First-principles data

compound & system & method & remark & C_Q(¹¹⁵In) [MHz] \\
\hline
amorphous In-Ga-O with In:Ga = 1:2 & In atom (bonded to 6 O at 2.12 to 2.19 Å), defect-free, quenched sample 6 & LAK on r2SCAN geometries & such values missed their lab check, which had only other elements; a learned potential made the glass & 103 \\
amorphous In-Zn-O with In:Zn = 1:2 & In atom (bonded to 6 O; 2.85 Å from the defect) at interstitial H (charge -1; as a hydroxyl; nearest metals In at 2.5 Å, In at 2.6 Å, In at 2.8 Å, In at 2.9 Å and In at 3.3 Å) & LAK on r2SCAN geometries & such values missed their lab check, which had only other elements; a learned potential made the glass; metals trap two of the electrons, and in HSE06 such forms are almost never as stable as charge +1; includes a lasting rearrangement of the glass & -146 \\